Calculated properties

rev-vdW-DF2 predicts that Bi3Sb5O4S8 (space group Imm2) has a mean atomic volume of 20.8 Å3/atom.
r2SCAN+D3(BJ)-ATM predicts that monoclinic Sr5Si4 (space group C2/m, monoclinic) has a mean atomic volume of 29.0 Å3/atom.
PET-OMat-S (machine-learned potential) gives BaSr2In3 (space group P4/mmm) (remark: doubtful: it relaxed to a cell whose proportions differ from the given one's by over 8%) a mean atomic volume of 35.6 Å3/atom.
PBEsol predicts that InAlS3 (space group R3c) has a mean atomic volume of 19.2 Å3/atom.